Calculated properties

MoCrGa [I4mm, No. 107] by DFT-r2SCAN => ħω_p 2.03 eV, rms electron group velocity at E$_F$ 2.71 ×10⁵ m/s, figure of merit ρ$_{0λ}$ 37.8 ×10⁻¹⁶ Ω m², minimum plasma frequency 1.50 eV, maximum plasma energy ħω_p 2.25 eV, electrical resistivity times electron mean free path (ρ·λ) for transport along the best axis 33.2 ×10⁻¹⁶ Ω m²
CePtGa$_3$ [I4mm, No. 107] by DFT-r2SCAN => ħω_p 3.29 eV, rms electron group velocity at E$_F$ 3.61 ×10⁵ m/s, figure of merit ρ$_{0λ}$ 17.7 ×10⁻¹⁶ Ω m², minimum plasma frequency 2.84 eV, maximum plasma energy ħω_p 3.50 eV, electrical resistivity times electron mean free path (ρ·λ) for transport along the best axis 16.2 ×10⁻¹⁶ Ω m²
Pd$_7$GaP$_2$Te$_2$ [I4/mmm, No. 139] by DFT-r2SCAN => ħω_p 4.83 eV, rms electron group velocity at E$_F$ 7.83 ×10⁵ m/s, figure of merit ρ$_{0λ}$ 18.1 ×10⁻¹⁶ Ω m², minimum plasma frequency 1.73 eV, maximum plasma energy ħω_p 5.78 eV, electrical resistivity times electron mean free path (ρ·λ) for transport along the best axis 13.2 ×10⁻¹⁶ Ω m²
Ni$_5$Pt [Cmmm, No. 65] by DFT-r2SCAN => ħω_p 6.57 eV, rms electron group velocity at E$_F$ 3.95 ×10⁵ m/s, figure of merit ρ$_{0λ}$ 5.77 ×10⁻¹⁶ Ω m², minimum plasma frequency 6.52 eV, maximum plasma energy ħω_p 6.65 eV, electrical resistivity times electron mean free path (ρ·λ) for transport along the best axis 5.46 ×10⁻¹⁶ Ω m²
LiBaCuAs$_2$ [I$\bar{4}$m2, No. 119] by DFT-r2SCAN => ħω_p 1.36 eV, rms electron group velocity at E$_F$ 3.67 ×10⁵ m/s, figure of merit ρ$_{0λ}$ 102 ×10⁻¹⁶ Ω m², minimum plasma frequency 1.26 eV, maximum plasma energy ħω_p 1.53 eV, electrical resistivity times electron mean free path (ρ·λ) for transport along the best axis 79.0 ×10⁻¹⁶ Ω m²
CrRu$_3$Ga$_2$ [P4/mmm, No. 123] by DFT-r2SCAN => ħω_p 4.80 eV, rms electron group velocity at E$_F$ 4.52 ×10⁵ m/s, figure of merit ρ$_{0λ}$ 11.3 ×10⁻¹⁶ Ω m², minimum plasma frequency 3.77 eV, maximum plasma energy ħω_p 5.24 eV, electrical resistivity times electron mean free path (ρ·λ) for transport along the best axis 9.55 ×10⁻¹⁶ Ω m²
MnNi$_3$ [Pmmm, No. 47] by DFT-r2SCAN => ħω_p 5.84 eV, rms electron group velocity at E$_F$ 4.69 ×10⁵ m/s, figure of merit ρ$_{0λ}$ 8.52 ×10⁻¹⁶ Ω m², minimum plasma frequency 5.43 eV, maximum plasma energy ħω_p 6.56 eV, electrical resistivity times electron mean free path (ρ·λ) for transport along the best axis 5.75 ×10⁻¹⁶ Ω m²
CaAuBi [P6$_3$mc, No. 186] by r2SCAN+rVV10 => ħω_p 1.35 eV, rms electron group velocity at E$_F$ 6.08 ×10⁵ m/s, figure of merit ρ$_{0λ}$ 176 ×10⁻¹⁶ Ω m², minimum plasma frequency 0.96 eV, maximum plasma energy ħω_p 1.51 eV, electrical resistivity times electron mean free path (ρ·λ) for transport along the best axis 148 ×10⁻¹⁶ Ω m²
Ce$_2$CmN$_3$ [Immm, No. 71] by DFT-r2SCAN => ħω_p 1.62 eV, rms electron group velocity at E$_F$ 1.69 ×10⁵ m/s, figure of merit ρ$_{0λ}$ 41.2 ×10⁻¹⁶ Ω m², minimum plasma frequency 1.08 eV, maximum plasma energy ħω_p 1.90 eV, electrical resistivity times electron mean free path (ρ·λ) for transport along the best axis 30.9 ×10⁻¹⁶ Ω m²
Ca$_5$Pt$_2$Sn$_5$ [C2/m, No. 12] by DFT-r2SCAN => ħω_p 3.35 eV, rms electron group velocity at E$_F$ 4.61 ×10⁵ m/s, figure of merit ρ$_{0λ}$ 22.2 ×10⁻¹⁶ Ω m², minimum plasma frequency 2.92 eV, maximum plasma energy ħω_p 3.84 eV, electrical resistivity times electron mean free path (ρ·λ) for transport along the best axis 17.3 ×10⁻¹⁶ Ω m²
AmTaO$_2$N [Ama2, No. 40] by DFT-r2SCAN => ħω_p 0.58 eV, rms electron group velocity at E$_F$ 1.36 ×10⁵ m/s, figure of merit ρ$_{0λ}$ 250 ×10⁻¹⁶ Ω m², minimum plasma frequency 0.49 eV, maximum plasma energy ħω_p 0.63 eV, electrical resistivity times electron mean free path (ρ·λ) for transport along the best axis 198 ×10⁻¹⁶ Ω m²
ScZr$_3$N [P2$_1$/c, No. 14] by DFT-r2SCAN => ħω_p 1.74 eV, rms electron group velocity at E$_F$ 1.63 ×10⁵ m/s, figure of merit ρ$_{0λ}$ 28.6 ×10⁻¹⁶ Ω m², minimum plasma frequency 1.48 eV, maximum plasma energy ħω_p 2.08 eV, electrical resistivity times electron mean free path (ρ·λ) for transport along the best axis 21.3 ×10⁻¹⁶ Ω m²
MnRhIr2 [I-4m2] by DFT-r2SCAN => ħω_p 4.59 eV, rms electron group velocity at E$_F$ 3.50 ×10⁵ m/s, figure of merit ρ$_{0λ}$ 9.71 ×10⁻¹⁶ Ω m², minimum plasma frequency 2.54 eV, maximum plasma energy ħω_p 5.32 eV, electrical resistivity times electron mean free path (ρ·λ) for transport along the best axis 7.59 ×10⁻¹⁶ Ω m²
Lu$_4$AsS$_3$ [I4/mmm, No. 139] by DFT-r2SCAN => ħω_p 6.10 eV, rms electron group velocity at E$_F$ 9.03 ×10⁵ m/s, figure of merit ρ$_{0λ}$ 12.4 ×10⁻¹⁶ Ω m², minimum plasma frequency 5.71 eV, maximum plasma energy ħω_p 6.29 eV, electrical resistivity times electron mean free path (ρ·λ) for transport along the best axis 11.7 ×10⁻¹⁶ Ω m²
Ba$_2$MgZn$_3$Sn$_4$ [P$\bar{4}$m2, No. 115] by DFT-r2SCAN => ħω_p 4.35 eV, rms electron group velocity at E$_F$ 9.50 ×10⁵ m/s, figure of merit ρ$_{0λ}$ 28.0 ×10⁻¹⁶ Ω m², minimum plasma frequency 1.21 eV, maximum plasma energy ħω_p 5.25 eV, electrical resistivity times electron mean free path (ρ·λ) for transport along the best axis 19.7 ×10⁻¹⁶ Ω m²
Y$_5$Cu$_2$Bi [I4/mcm, No. 140] by DFT-r2SCAN => ħω_p 2.10 eV, rms electron group velocity at E$_F$ 2.10 ×10⁵ m/s, figure of merit ρ$_{0λ}$ 25.3 ×10⁻¹⁶ Ω m², minimum plasma frequency 1.95 eV, maximum plasma energy ħω_p 2.36 eV, electrical resistivity times electron mean free path (ρ·λ) for transport along the best axis 21.2 ×10⁻¹⁶ Ω m²